| Formula | Symmetry | Method | Density of states at the Fermi level [per eV per atom] |
|---|---|---|---|
| Ti3Al2Sn | Cmmm | r2SCAN meta-GGA | 0.54 |